Calculated properties

compound; space group; system; method; remark; defect formation enthalpy ΔH_f [eV]
Y2Se3; C2/m; neutral Y vacancy (site 3 of 3), 30-atom cell, Y-rich; SCAN+rVV10; doubtful: it includes the strain energy of another functional's geometry; 8.1
Fe2Y2CSi2; C2/m; neutral V_{Y}, 28-atom simulation cell, with respect to the elemental phases; r²SCAN+rVV10; -; 4.7
Sr2Ir4SnSb3; P-4m2; neutral Sr vacancy, 30-atom cell, from the pure elements; r²SCAN+SOC; doubtful: it includes the strain energy of another functional's geometry; 3.7
Ga3In4P6As; Imm2; neutral V_{In} (site 2 of 4), 28-atom simulation cell, with respect to the elemental phases; DFT-PBEsol; -; 4.1
Heusler AlV3; -; neutral Vac_{Al}, supercell size: 32 atoms, chemical potential limit: V-rich; MACE-MPA-0 (machine-learned potential); -; 2.3
GaRuSr2; R3m; neutral Ga_{Ru}, 28-atom simulation cell, with respect to the elemental phases; OFR2; doubtful: it includes the strain energy of another functional's geometry; -0.9
Sr2Au4Ge3As; P-4m2; neutral Ge vacancy (4-fold site), 30-atom cell, from the pure elements; DFT-HSE06; doubtful: it includes the strain energy of another functional's geometry; 0.0
Al3Ni2Sc; P63/mmc; neutral V_{Al} (4-fold site), 48-atom simulation cell, with respect to the elemental phases; DFT (LDA); doubtful: it includes the strain energy of another functional's geometry; 2.2
SiSn; Fmmm; neutral V_{Sn}, supercell size: 32 atoms, chemical potential limit: Sn-rich; BEEF-vdW; doubtful: it includes the strain energy of another functional's geometry; 0.9
Pd3Ir; I4/mmm; neutral V_{Ir}, supercell size: 32 atoms, chemical potential limit: Ir-rich; DFT-HSE06; doubtful: it includes the strain energy of another functional's geometry; 0.3
Pt3V12As; Pmmm; neutral Pt_{V} (site 2 of 5), 32-atom simulation cell, with respect to the elemental phases; DFT-HSE06; doubtful: it includes the strain energy of another functional's geometry; -0.2
Sr2NH; R-3m; neutral Cu_{i}, 28-atom simulation cell, with respect to the elemental phases; SevenNet-l3i5 (machine-learned potential); -; 1.8
Al3In4PAs6; R3m; neutral In_{i}, 42-atom simulation cell, with respect to the elemental phases; DFT-PBEsol; -; 2.9
Zn3CuHf4; P4/mmm; neutral V_{Hf} (14-fold site), 32-atom simulation cell, with respect to the elemental phases; vdW-DF3-opt1; doubtful: it includes the strain energy of another functional's geometry; 2.1
La6Sb3As2Te; C2/m; neutral V_{As}, 36-atom simulation cell, with respect to the elemental phases; DFT (LDA); doubtful: it includes the strain energy of another functional's geometry; 3.8
Sr2Rh4Sn3Bi; P-4m2; neutral Sr vacancy, 30-atom cell, from the pure elements; optB88-vdW; doubtful: it includes the strain energy of another functional's geometry; 3.4